Simulation summary

formula	space group	system	theory	result
AlSiO3	-	(10-10) film, about 8 Å thick (on the ordered crystal's own axes), with Se for the outermost O	N12-SX	calculated VBM–CBM gap 3.30 eV
Hf1 Pt1 Ru1 Si2	#119	-	DFT-PBEsol	density of electronic states g(E) within roughly 0.4 eV on either side of the Fermi level 0.361 states/eV per atom
Al1 Cu4 Ga1 Nb2	#123	-	DFT-r2SCAN	unit cell dimension a 2.828 Å; c lattice constant 6.925 Å; density 8.045 g cm⁻³; mean NN distance 2.589 Å; Al–neighbour distance averaged over the 12 closest atoms 2.629 Å; Ga–neighbour distance averaged over the 12 closest atoms 2.629 Å
Ti2VC3	I4/mmm	-	PBEsol+DMFT	calculated VBM–CBM gap 0.00 eV